Computed values

an isolated pair of neutral Mg and Cs atoms, lowest electronic state found by scalar-relativistic r²SCAN → highest occupied molecular orbital (HOMO) energy at r = 1.1 Å -2.86 eV, highest occupied molecular orbital (HOMO) energy at r = 1.2 Å -2.74 eV, highest occupied molecular orbital (HOMO) energy at r = 1.3 Å -2.65 eV, highest occupied molecular orbital (HOMO) energy at r = 1.4 Å -2.60 eV, highest occupied molecular orbital (HOMO) energy at r = 1.5 Å -2.60 eV, highest occupied molecular orbital (HOMO) energy at r = 1.6 Å -2.61 eV
isolated neutral Al–Rh diatomic system, best candidate found for the electronic ground state by scalar-relativistic r²SCAN → highest occupied molecular orbital (HOMO) energy at r = 1.1 Å -3.54 eV, highest occupied molecular orbital (HOMO) energy at r = 1.2 Å -4.17 eV, highest occupied molecular orbital (HOMO) energy at r = 1.3 Å -4.66 eV, highest occupied molecular orbital (HOMO) energy at r = 1.4 Å -4.37 eV, highest occupied molecular orbital (HOMO) energy at r = 1.5 Å -4.04 eV, highest occupied molecular orbital (HOMO) energy at r = 1.6 Å -3.85 eV